At the RPBE//rev-vdW-DF2 level, WO<sub>2</sub>F<sub>2</sub> on Si-terminated tetragonal WSi<sub>2</sub>(112) with 4.8 preadsorbed O atoms per nm² (in-plane cell area 1.24 nm²) (remark: the same calculation in rev-vdW-DF2 missed its lab check on clean surfaces; the surface itself rearranges) shows a surface binding energy of the adsorbate, E<sub>b</sub> (negative if bound) of -1.85 eV and a change in adsorption energy relative to the clean surface (positive = weaker binding) of -0.05 eV.
At the r2SCAN level, a nearest-neighbor Vac<sub>P</sub>–Be<sub>In</sub> pair in zinc blende indium(III) phosphide (charge 0, Cs symmetry, local vibrational mode: the 2nd highest of 9) shows a fraction of the mode's kinetic energy localized on the defect's Be atom of 0.83, a squared amplitude of the normalized mass-weighted eigenvector on a P atom 2.17 Å from the defect Be, largest of 3 such values of 0.11, a 2nd highest kinetic energy distribution (KED) fraction among the 3 phosphorus atoms 2.17 Å from the defect's beryllium of 0.03, a 3rd largest fractional contribution to the mode kinetic energy among the 3 P neighbors 2.17 Å away from the Be of the defect of 0.03 and a tilt of the defect Be atom's oscillation direction away from ⟨111⟩ of 20 deg.
According to harmonic transition-state theory on rev-vdW-DF2, the reaction CH3CH(CH3)OH* → CH3CH(CH3)O* + H* on Ir(111) precovered with 1.9 (MeCp) per nm² (1.61 nm² cell) (remark: this method missed its lab check on clean surfaces' barriers; may be too fast, as any rise to the separated fragments isn't counted) has a log10 of the forward rate constant in s⁻¹ at 200 °C of 7.3, a log10 of the forward rate constant in s⁻¹ at 300 °C of 8.1 and a log10 of the forward rate constant in s⁻¹ at 400 °C of 8.6.
At the r2SCAN with half a core hole level, an O atom (neighbours Zn at 1.87 Å (which has 3 O), Ga at 1.94 Å (5 O), In at 2.18 Å (6 O), Ga at 2.20 Å (5 O); 2.79 Å from the defect) at an O vacancy (charge +2; the missing O was bonded to 1 Ga and 2 Zn; nearest metals Zn at 2.2 Å, Zn at 2.4 Å, Ga at 2.5 Å, Ga at 2.7 Å and Ga at 2.7 Å) in amorphous InGaZnO4 (cooled at 270 K/ps) (remark: such values missed their lab check; a learned potential made the glass; includes a lasting rearrangement of the glass) shows an O K-edge XANES onset shift (same atom, with defect minus without) of -0.30 eV and an O K-edge NEXAFS centroid shift referenced to the same atom without the defect of -0.28 eV.
According to binary-encounter-Bethe (BEB) theory on G0W0 levels//ωB97X-D3(BJ), gaseous WF4(OH) (name: tetrafluoro(hydroxo)tungsten) (remark: not checked against measurements) has a total electron impact ionisation cross-section at 10 eV of 0.0434 Å², a total electron impact ionisation cross-section at 12 eV of 0.144 Å², a total electron impact ionisation cross-section at 15 eV of 0.353 Å², a total electron impact ionisation cross-section at 20 eV of 1.96 Å², a total electron impact ionisation cross-section at 30 eV of 5.26 Å² and a total electron impact ionisation cross-section at 50 eV of 8.71 Å².
At the HSE06 level, a regular O atom (as a self-trapping site) near the interface of amorphous HfO2 on amorphous InGaZn4O7 (layer: amorphous HfO<sub>2</sub>, distance from interface 2: 3.6 Å, bonded atoms: 3 Hf) (remark: one site in one model; shallow levels aren't counted) shows a stable charge state at the VBM of amorphous InGaZn<sub>4</sub>O<sub>7</sub> of 2 e and a thermodynamically stable charge state for E<sub>F</sub> at the a-InGaZn<sub>4</sub>O<sub>7</sub> CBM of 0.00 e.
At the HSE06 level, Al on Si's site next to B on Si's site in alpha-quartz SiO2 (P3221) (in its lowest form at each charge) (remark: the supercell may bias an open shell's anisotropy; not checked against measurements) shows a lowest principal elastic dipole moment at charge -1 and E<sub>F</sub> = E<sub>v</sub> (positive sign: defect expands the lattice) of -4.3 eV, a middle eigenvalue of the elastic dipole tensor, charge state -1, E<sub>F</sub> at the valence band maximum (positive for lattice expansion) of -0.8 eV and a largest elastic dipole eigenvalue at charge -1, Fermi energy at the valence-band maximum (positive if the lattice expands) of 3.9 eV.
At the harmonic transition-state theory on rev-vdW-DF2 level, the reaction Cu(hfac)(cod)* → Cu(cyclo[CCH2CH2CHCHCH2CH2CH])(hfac)* + H* on Al-terminated θ-CuAl2(001) precovered with 21.9 Cu per nm² (1.83 nm² cell, cod: 1,5-cyclooctadiene, hfac: hexafluoroacetylacetonate) (remark: this method missed its lab check on clean surfaces' barriers; the surface itself rearranges; the layer rearranges into a lower form than its reference; an adsorbed state may be short-lived; it may split as it lands; counts from the reactant's rearranged layer; the layer is metastable; may be too fast, as any rise to the separated fragments isn't counted) shows a log10 of the forward rate constant in s⁻¹ at 200 °C of 4.6, a log10 of the forward rate constant in s⁻¹ at 300 °C of 6.0 and a log10 of the forward rate constant in s⁻¹ at 400 °C of 7.0.